DFT results

[r2SCAN+rVV10] Fr2PdPo2 (space group Immm): E(VB) − E(VB−1) = 0.01 eV
[r2SCAN+rVV10] C4H4AgF4N2NbO (space group Cmce): E(VB) − E(VB−1) = 0.00 eV
[r²SCAN] SnCaSr (space group #189): E(VB) − E(VB−1) = 0.28 eV
[r2SCAN+rVV10] N2H3I3 (space group #11): E(VB) − E(VB−1) = 0.64 eV
[r²SCAN] SnHg3S2F6 (space group #164): E(VB) − E(VB−1) = 0.00 eV
[r2SCAN+rVV10] MgAc2N2Br2 (space group #139): E(VB) − E(VB−1) = 0.76 eV
[r2SCAN+rVV10] CaRaCl4 (space group #13): E(VB) − E(VB−1) = 0.00 eV
[r2SCAN+rVV10] beta-anhydrous oxalic acid: E(VB) − E(VB−1) = 0.10 eV
[r2SCAN+rVV10] IrRbSe2 (space group #164): E(VB) − E(VB−1) = 0.38 eV
[r²SCAN] ZnCaBaO3 (space group #63): E(VB) − E(VB−1) = 0.00 eV
[r²SCAN] In2AgLiS4 (space group #121): E(VB) − E(VB−1) = 0.00 eV
[r²SCAN] GaIr2Ta2Sb (space group #122): E(VB) − E(VB−1) = 0.00 eV
[r2SCAN+rVV10] ordered TlGa0.5Al0.5S2 (space group #82): E(VB) − E(VB−1) = 0.50 eV
[r2SCAN+rVV10] cesium hexaiodotellurate(IV) (space group #225): E(VB) − E(VB−1) = 0.00 eV
[r²SCAN] scandium(III) phosphate (space group #63): E(VB) − E(VB−1) = 0.00 eV
[r²SCAN] Na4Be2SnSi6O18·2H2O (space group C2/c): E(VB) − E(VB−1) = 0.02 eV